First-principles data

ScFeGe (I4/mmm)
functional: PBEsol+DMFT
max. long-lived d moment (PM state): 0.297 Bohr magnetons
largest unscreened (instantaneous) d-shell local moment: 1.731 Bohr magnetons
quasiparticle mass enhancement: 1.432

Ga2GeSe (I-42d)
functional: SevenNet-0 (machine-learned potential)
c44: 13.11 GPa
maximum phonon frequency at Γ (simulation cell): 203.7 1/cm
Poisson's ratio (Voigt–Reuss–Hill average): 0.357
aggregate compressional wave velocity VP: 3.280 km/s
speed of sound (shear waves, polycrystal): 1.548 km/s
Debye temperature from elastic wave velocities: 178.3 K

ordered InP0.5As0.5 (Pca2_1), (100) facet, 3.6-Å-thick slab
functional: PET-OMAD-S (machine-learned potential)
surface energy per unit area: 0.4 J/m^2

MnPt5 (Cmmm), (100) surface, 7.7 Å film
functional: GGA-PBEsol
electronic density of states near the Fermi level (within about 0.2 eV): 1.135 states/eV per atom
spin polarization ratio near the Fermi energy: 24.47 %
highest spin moment of any atom: 4.088 Bohr magnetons

MgRh3B (Pm-3m)
functional: HSE06
heat of formation: -0.6 eV per atom

sillimanite (Al2SiO5) (Pnma), Fe_{Al} (6-fold site), 1 out of 8
functional: WC
remark: doubtful: it includes the strain energy of another functional's geometry
ΔE_sub: 5.0 eV

K2Rh2Se3S (Cm)
functional: HSE06
Debye temperature from elastic wave velocities: 305.0 K

ordered Ga0.25Al0.75Sb (Pmm2), Sb_{Al}^{0} (site 2 of 2), 32-atom cell, chemical potentials of the pure elements
functional: MACE-MPA-0 (machine-learned potential)
E_f: 1.2 eV

phenacite-type germanium nitride, Zn_{Ge}, 1 out of 18
functional: r²SCAN
net μ_spin per cell: 2 Bohr magnetons
highest spin moment of any atom: 0.592 Bohr magnetons

copper molybdate (CuMoO4) (Cmcm), (110) facet, 4.8-Å-thick slab
functional: GGA-PBEsol
surface energy per unit area: 0.3 J/m^2

ordered ZrSe1.5Te0.5 (Cm), two-dimensional crystal, 1L
functional: r²SCAN+D3(BJ)
ionization energy: 5.3 eV

Ca2Zn3Ge (Pmc21), (110) surface, 7.6 Å film
functional: HISS
remark: doubtful: it includes the strain energy of another functional's geometry
surface energy per unit area: 1.2 J/m^2